Calculated properties

- gas-phase dissociation Ta(NMe2)2⁺ → Ta(NMe2) + NMe2⁺: ωB97M-V//ωB97X-D3(BJ) (remark: not checked against measurements; a ground state's spin is unsure; spin-contaminated; the ion is taken intact, though it has a lower isomer) D(0 K) 6.92 eV
- gas-phase dissociation GaMe(nPr)⁻ → GaMe + nPr⁻: ωB97M-V//ωB97X-D3(BJ) (remark: not checked against measurements) D(0 K) 2.28 eV
- gas-phase dissociation SiH3(NsBu2)⁺ → SiH3⁺ + NsBu2: ωB97M-V//ωB97X-D3(BJ) (remark: not checked against measurements) D(0 K) 4.13 eV
- the gas-phase dissociation B(SiMe3)Cl2⁻ → B(SiMe3)Cl + Cl⁻: ωB97M-V//ωB97X-D3(BJ) (remark: not checked against measurements) D(0 K) 2.13 eV
- gas-phase dissociation Ir(hfac)(cod)⁺ → Ir(cod)⁺ + hfac, cod: 1,5-cyclooctadiene, hfac: hexafluoroacetylacetonato: ωB97M-V//ωB97X-D3(BJ) (remark: not checked against measurements) D(0 K) 3.93 eV
- the gas-phase dissociation MoO(NMe2)2⁻ → MoO(NMe2) + NMe2⁻: ωB97M-V//ωB97X-D3(BJ) (remark: not checked against measurements) D(0 K) 3.55 eV
- gas-phase dissociation AlCl(NMe2)2⁻ → Al(NMe2)2⁻ + Cl: ωB97M-V//ωB97X-D3(BJ) (remark: not checked against measurements) D(0 K) 4.19 eV
- cleavage of free RhCl(NH<sub>2</sub>)⁺ into RhCl and NH<sub>2</sub> with the charge remaining on RhCl: ωB97M-V//ωB97X-D3(BJ) (remark: not checked against measurements) D(0 K) 2.59 eV
- H⁻ + CH<sub>3</sub>OCF<sub>2</sub> dissociation channel of the weakly bound gas-phase adduct CHF<sub>2</sub>OCH<sub>3</sub>⁻, parent molecule: difluoromethyl methyl ether: ωB97M-V//ωB97X-D3(BJ) (remark: not checked against measurements; the ion is at best metastable) D(0 K) 3.59 eV
- CF<sub>3</sub>OO⁻(g) → CF<sub>3</sub>O⁻(g) + O(g), parent molecule: trifluoromethylperoxyl radical: ωB97M-V//ωB97X-D3(BJ) (remark: not checked against measurements) D(0 K) 0.61 eV
- the gas-phase dissociation MoCl(NH2)⁻ → Mo(NH2)⁻ + Cl: ωB97M-V//ωB97X-D3(BJ) (remark: not checked against measurements; a ground state's spin is unsure) D(0 K) 4.97 eV
- ClF⁺ formation from gaseous ClF<sub>2</sub>⁺ by neutral loss of F: ωB97M-V//ωB97X-D3(BJ) (remark: not checked against measurements) D(0 K) 2.55 eV
- gas-phase fragmentation of ZrCl(OH)<sub>2</sub>⁺ to Cl⁺ and neutral Zr(OH)<sub>2</sub>: ωB97M-V//ωB97X-D3(BJ) (remark: not checked against measurements; a ground state's spin is unsure) D(0 K) 11.63 eV
- the gas-phase dissociation TaCl2(OMe)⁻ → TaCl2⁻ + OCH3: ωB97M-V//ωB97X-D3(BJ) (remark: not checked against measurements; a ground state's spin is unsure) D(0 K) 4.20 eV
- cleavage of free V(SH)<sub>3</sub>⁺ into V(SH)<sub>2</sub> and SH with the charge remaining on V(SH)<sub>2</sub>: ωB97M-V//ωB97X-D3(BJ) (remark: not checked against measurements; unsure, as CCSD(T) disagrees) D(0 K) 2.40 eV
- the gas-phase dissociation CF3CH2OCF2CHF2⁻ (in loosely held pieces) → CHF2CF2O⁻ + CF3CH2, parent molecule: 1,1,2,2-tetrafluoroethyl 2,2,2-trifluoroethyl ether: ωB97M-V//ωB97X-D3(BJ) (remark: not checked against measurements) D(0 K) 0.48 eV
- gas-phase dissociation ZnEt(NH2)⁺ → ZnEt + NH2⁺: ωB97M-V//ωB97X-D3(BJ) (remark: not checked against measurements) D(0 K) 6.08 eV
- gas-phase dissociation Al(iBu)3⁻ → Al(iBu)2⁻ + iBu: ωB97M-V//ωB97X-D3(BJ) (remark: not checked against measurements; the ion is at best metastable) D(0 K) 2.36 eV
- the gas-phase dissociation GaH3(SMe2)⁺ (in loosely held pieces) → GaH2(SMe2) + H⁺: ωB97M-V//ωB97X-D3(BJ) (remark: not checked against measurements; DFT may falsely share the charge between the ion's pieces) D(0 K) 8.29 eV
- gas-phase dissociation 1,3-C4F6⁺ → CF2CFCCF2 + F⁺, parent molecule: hexafluoro-1,3-butadiene: ωB97M-V//ωB97X-D3(BJ) (remark: not checked against measurements) D(0 K) 13.10 eV
- gas-phase dissociation GaH2Ph⁻ → GaHPh + H⁻: ωB97M-V//ωB97X-D3(BJ) (remark: not checked against measurements) D(0 K) 3.05 eV
- gas-phase dissociation NsBu2⁺ (rearranged) → CH3CH2CHNCH(CH3)CH2CH3⁺ + CH3, parent molecule: di-sec-butylaminyl radical: ωB97M-V//ωB97X-D3(BJ) (remark: not checked against measurements) D(0 K) 4.67 eV
- gas-phase bond cleavage in TiI₃⁻ yielding TiI₂ + I⁻: ωB97M-V//ωB97X-D3(BJ) (remark: not checked against measurements; unsure, as CCSD(T) disagrees) D(0 K) 2.52 eV
- gas-phase dissociation InCp⁺ → In + Cp⁺: ωB97M-V//ωB97X-D3(BJ) (remark: not checked against measurements) D(0 K) 3.67 eV